Simulation summary

monoclinic HfO2 (P21/c), La on Hf's site next to W on Hf's site, charge -1, spin 1, about C1 symmetry, nucleus: La with 7 O at 2.24 to 2.45 Å, part of the defect, 3.36 Å from the atom with the most spin by PBEsol on HSE06 geometries -> net spin within the atom's Voronoi cell 0.006 electrons